| Formula | System | Theory | Remark | Result |
|---|---|---|---|---|
| amorphous SiO2 with 4.1 Si-CH3 groups/nm² | O atom (in a molecule with no bond to the surface; bonded to C and Si; one of 4 alike) of intact adsorbed Si(OEt)4, at a coverage of 0.69/nm² | r²SCAN on r²SCAN+rVV10 geometries | one small patch, and a learned potential made the glass | atoms-in-molecules (AIM) charge on O in the ground state -1.40 e; Bader atomic charge q(O) in the core-hole final state, hole charge counted -0.79 e; gain in QTAIM electron population of the adsorbate due to the core hole (exaggerates the charge transfer) 0.04; full span of initial-state O 1s XPS shifts within the set of like atoms (highest − lowest) 0.10 eV |
| hydroxylated α-Al2O3(0001) slab carrying 15.3 bridging OH groups per square nanometer of surface | surface O atom (bonded to 2 Al, and to Ti of the adsorbate; accepting an H bond from O; level with the adsorbate-free surface's top heavy atom) beside the adsorbed product of the step O-H* + TiCl4 → O-TiCl3* + HCl, at a coverage of 0.73/nm² | r²SCAN on r²SCAN+rVV10 geometries | the product may have lower forms | atoms-in-molecules (AIM) charge on O in the ground state -1.34 e; Bader atomic charge q(O) in the core-hole final state, hole charge counted -0.84 e |
| monoclinic HfO2(-111) hydroxylated to 2.3 bridged and 2.3 terminal OH groups/nm² | surface O atom (bonded to 3 Hf, and to Si of the adsorbate; 1.0 Å below the adsorbate-free surface's top heavy atom) beside intact adsorbed Si(nPr)(OMe)3, at a coverage of 0.76/nm² | r²SCAN on r²SCAN+rVV10 geometries | - | atoms-in-molecules (AIM) charge on O in the ground state -1.49 e; Bader atomic charge q(O) in the core-hole final state, hole charge counted -0.89 e |